Simulation summary

[DFT (r2SCAN)] ordered AlP0.2As0.6Sb0.2 [Cm, #8]: average of the 4 shortest interatomic distances from the Al site = 2.485 Å
[DFT-PBE] CrZrCN [R3m, #160], (0001) biaxial strain, ε = -1% (remark: not the ground state): magnetic moment = 0.5 μB per atom
[DFT-PBEsol] SiO2 [P1], +1% biaxial strain in the (001) plane (remark: doubtful): hole conductivity effective mass (directional harmonic mean) = 4.777 m_e
[WC] AgAu4In [P-6m2, #187]: DOS near E_F (about ±0.2 eV) = 0.282 states/eV per atom
[HSE06@PBE] NaBeSb [P63/mmc, #194], (0001) biaxial strain, ε = -0.8%: calculated band gap E_g = 1.4 eV
[DFT (LDA)] GaInO3 [C2/m, #12]: calculated band gap E_g = 1.4 eV; vs experiment: band gap = 3.3 eV (β-Ga2O3 type, approximate)
[TPSS] Fe5Pt2Ni4Ag [Pmm2, #25]: DOS near E_F (about ±0.4 eV) = 0.770 states/eV per atom, DOS spin polarization near E_F = -49.32 %, max. atomic spin moment m_s = 2.843 μ_B
[HSE06@PBE] Bi2InGaO6 [P-6m2], on the lattice of Y2InGaO6: calculated band gap E_g = 2.3 eV
[rev-vdW-DF2] tin(II) sulfide, 2D sheet: E_vac − E_VBM = 4.8 eV
[DFT-PBEsol] Ga4NPAs2 [I-4]: m_e* = 0.06 m_e
[HSE06@PBE] LuGaO3 [P63/mmc], -1.6% biaxial strain in the (11-20) plane: calculated minimum vertical band gap = 4.647 eV
[DFT-PBE] ordered Si0.5Sn0.5 [P63/mmc, #194] (remark: doubtful): Fermi velocity averaged over the Fermi surface = 9.931 10⁵ m/s
[AM05] Pb7S4Se3 [R-3m, #166], R-3m configuration, 29% heteroatomic pairs: formation enthalpy = -0.5 eV per atom
[DFT-PBEsol] Hf2Si3C5 [P3m1, #156], (11-20) biaxial strain, ε = +1%: strain energy = 3.007 meV per atom, average in-plane stress (σ_xx + σ_yy)/2 (tensile > 0) = 3.960 GPa
[PET-OMat-S (machine-learned potential)] CoNiC2O6 [R-3, #148], (10-10) biaxial strain, ε = +0.8%: strain energy = 0.858 meV per atom, average in-plane stress (σ_xx + σ_yy)/2 (tensile > 0) = 1.772 GPa
[DFT-PBEsol] marcasite-type FeP2 [Pnnm], +1.5% biaxial strain in the (001) plane: V/N = 13 Å³/atom